Computed values

tungsten mononitride in #186, at 8 gigapascals / SevenNet-0 (machine-learned potential) / enthalpy per atom referenced to the WC-type polymorph 60.32 meV/atom